DFT results

solution-phase process H2O2 + [SiH2(BH3)(SiH2OH)]⁻ → H2O + [SiH2(BH3)(OSiH2OH)]⁻ (solvent: water), in pure water, 1 M undissociated molecules, continuum solvation only
functional: ωB97M-V/C-PCM//B3LYP-D4
remark: checked against only a few measurements
ΔG at 25 °C: -536.7 kJ/mol

Hf0.5Zr0.5O2, polar orthorhombic phase (Pca21), (111) film, εxx = εyy = -3%, single SQS cell (Hf16Zr16O64)
functional: r2SCAN+rVV10
effective coordination of Hf atoms: 6.7
d_mean(Hf), bond length: 2.110 angstrom
effective coordination of Zr atoms: 6.8
d_mean(Zr), bond length: 2.123 angstrom
effective coordination of O atoms: 3.4
d_mean(O), bond length: 2.115 angstrom